According to PBEsol, CHfInV (P-3m1, trigonal) has a volume of 15.2 Å³ per atom.